Simulation summary

CaCu5-type Cu5Sr in P6/mmm, no. 191, (0001) plane strained biaxially by +1.5% / GGA-PBEsol / density of states within about 0.2 eV of the Fermi energy 0.457 states/eV per atom